Simulation summary

Crystal  System  Theory  Remark  Q_Bader of Si (ground state) [e]  q_Bader(Si) with the core hole (hole charge included) [e]
bare, unpassivated NiSi(010) (space group No. 62, Pnma setting, b shortest)  surface Si atom (bonded to 4 Ni and Si, and to Si of the adsorbate; 0.2 Å above the adsorbate-free surface's top heavy atom) beside reacted SiMe3F (split into C3H9Si (on Si) and F (on Si)), adsorption density 0.89 nm⁻²  r2SCAN on r2SCAN+rVV10 geometries  the thin slab distorts; the surface is metastable, as it has a lower form; other products may be lower  0.04  -0.83